Simulation summary

N12-SX predicts that C10H8Br2Cl2N2Pt [P-1] has a calculated VBM–CBM gap of 3.06 eV.
DFT-LDA predicts that Co₂TaV [P2₁/m] (at 12 gigapascals) has an average DOS within approximately ±0.2 eV of the Fermi level of 0.868 states/eV per atom.
LAK gives Ca₄Hf₃O₁₀ [I4/mmm] a hole effective mass mh* harmonically averaged over directions of 1.407 m0.
PET-OMAD-S+D3(BJ) (machine-learned potential) gives CsHBr2 [I4/mcm] (+2.25% shear strain between [110] and [001]) an E(ε) − E(0) of 0.289 meV atom⁻¹ and a stress in shear of 0.131 GPa.